Compound, Symmetry, Theory, Remark, Magnetic moment per atom [μB per atom]
monoclinic O4 Ru1 V1, Cc, DFT (r2SCAN), the magnetic order is undecided, 0.0
orthorhombic F6 Na1 V2, Pmn21, r2SCAN+U, -, 0.6